* NbCr₃Ta₂C₆ [Pmmm], +1.5% uniaxial strain along [010], other dimensions held: GGA-PBEsol DOS spin polarization near E_F 39.77 %, largest on-site spin moment 1.954 Bohr magnetons, energy difference ΔE with respect to the unstrained lattice 3.985 meV/atom, axial stress under uniaxial loading (tensile positive) 8.770 GPa